Computed values

| compound | symmetry | system | functional | formation energy [eV/atom] | experiment |
|---|---|---|---|---|---|
| Y2Fe8Co9 | P6/mmm | - | r2SCAN | -0.1 | - |
| Cr<sub>2</sub>F<sub>5</sub> | P-1 | - | r2SCAN+U | -2.9 | - |
| Rb<sub>2</sub>AgF<sub>4</sub> | Cmce | - | r2SCAN | -2.3 | - |
| CaMnIrO6 | P21 | - | r2SCAN+rVV10 | -1.7 | - |
| pyrite-type GeO<sub>2</sub> | - | - | HSE06 | -1.4 | GeO2 (phase not stated): formation enthalpy = -537.5 kJ/mol, or -1.857 eV/atom (298 K) |
| Ta<sub>3</sub>Mn<sub>3</sub>BeSi<sub>2</sub> | P-62m | - | r2SCAN | -0.4 | - |
| Li<sub>4</sub>Ni<sub>3</sub>F<sub>12</sub> | R-3 | - | r2SCAN | -2.5 | - |
| Rb<sub>2</sub>K<sub>2</sub>O(O<sub>2</sub>) | C2/m | - | r2SCAN+rVV10 | -1.2 | - |
| CuTaS3 | Pnma | no spin | r2SCAN | -0.9 | - |
| SrMoSiO<sub>5</sub> | C2/c | - | r2SCAN+U | -2.9 | - |
| FeOCl | Pmmn | - | PBE | -1.1 | formation enthalpy = -407.1 kJ/mol (298 K) |
| Bi<sub>2</sub>CoIrSe<sub>2</sub> | P2<sub>1</sub> | - | r2SCAN+rVV10 | -0.2 | - |
| K<sub>5</sub>LiO<sub>2</sub>I<sub>2</sub> | Pbam | - | PBE | -1.3 | - |
| rock salt ZrP | - | non-spin-polarized | r2SCAN | -1.5 | - |
| YBO<sub>3</sub> | Pnma | - | r2SCAN+U | -3.4 | - |
| Bi2TeS2 | C2/m | - | r2SCAN+D4 | -0.3 | - |